Simulation summary

Na$_{2}$In$_{3}$BrCl$_{4}$ (C2/m) was studied in PBEsol, where its average high-frequency dielectric constant equals 4.797 and its static refractive index n(0) averaged over directions equals 2.190.
Within PBEsol, KNa$_{2}$AsO$_{4}$ (I-42m) is found to have a frequency of the lowest Γ-point optical mode (negative values denote imaginary frequencies) of 108.7 cm^-1, an average high-frequency dielectric constant of 2.618, a Tr(κ$_{L}$)/3 at 300 K of 1.881 W/(m K), a lattice thermal conductivity κ$_{⊥}$ (normal to c) at 300 K of 2.189 W/(m K), a lattice thermal conductivity κ$_{L}$ along c at 300 K of 1.266 W/(m K) and a Tr(κ$_{L}$)/3 at 300 K with zero isotopic mass variance of 1.882 W/(m K).